Simulation summary

Calculations on ordered Cs0.25K0.25Na0.5MgP (I4mm) with PBEsol yield a mean electron effective mass of 0.19 m_e.
Calculations on C16H8Br2As2O2 (P21/c) with r2SCAN+rVV10 (remark: doubtful: the cells may differ in a second way, such as a distortion that only some of them made, so their differences needn't come from the stated change) yield a mean electron effective mass of 1.78 m_e.
Calculations on AlB2N3 (Cm) (under an applied pressure of 1.5 GPa) with rev-vdW-DF2 yield a mean electron effective mass of 0.91 m_e.
Calculations on In2Ga5PAs6 (R3m) with AK13 yield a mean electron effective mass of 0.08 m_e.
With r2SCAN, we obtain for LiTlO (C2/m) (remark: doubtful) a mean electron effective mass of 0.37 m_e.
Calculations on LaTlInSbSe4 (P2/m) with r2SCAN (remark: doubtful: the gap is so narrow that the bands may be inverted) yield a mean electron effective mass of 0.19 m_e.
With LDA, we obtain for AgCdSbS4 (I-4) a mean electron effective mass of 0.18 m_e.
Calculations on ordered Ga0.4Al0.6As0.2Sb0.8 (Cm) (under uniaxial strain of -2% in the [010] direction) with HLE17 yield a mean electron effective mass of 0.06 m_e.
With LAK, we obtain for BaCaBiBr (R-3m) a mean electron effective mass of 0.22 m_e.
Calculations on krypton (Fm-3m) with MS0 yield a mean electron effective mass of 0.54 m_e. When Kr (solid, Fm-3m) is measured, the electron mass is 0.5 m_e (from Wannier series of methyl iodide impurity, impurity absorption spectra).
With HSE06, we obtain for sodium selenide (Pn-3m) (cell parameters taken from Ag2Se) a mean electron effective mass of 0.29 m_e.
With PBEsol, we obtain for ordered Mg0.375Hg0.125Zn0.5Se (P3m1) a mean electron effective mass of 0.09 m_e.
Calculations on ordered Sn0.75Si0.25O2 (I-42m) with AM05 yield a mean electron effective mass of 0.19 m_e.
With r2SCAN, we obtain for NaIn4I5 (R-3m) a mean electron effective mass of 0.42 m_e.
With r2SCAN, we obtain for Sr2LaO3F (P4/nmm) a mean electron effective mass of 0.49 m_e.
Calculations on C6Cl2N2S4 (P21/c) with rVV10 yield a mean electron effective mass of 1.41 m_e.